Computed values

- Mn3Pt (P63/mmc), (10-10) surface, 8.9 Å film: PET-OMat-S (machine-learned potential) specific surface energy 2.30 J/m^2
- tetragonal TaSiAs (P4/nmm, No. 129), (100)-oriented surface, 5.2 Å thick: rVV10 (remark: doubtful: it includes the strain energy of another functional's geometry) specific surface energy 2.04 J/m^2
- Pd, (110)-oriented surface, 5.5 Å thick: vdW-DF-C09 (remark: doubtful: it includes the strain energy of another functional's geometry) specific surface energy 2.35 J/m^2 [measured: Pd (fcc, Fm-3m): mean surface energy 2.1 J/m²]
- Mg2Si (Fm-3m), (111) surface, 7.3 Å film: DFT-PBEsol specific surface energy 0.68 J/m^2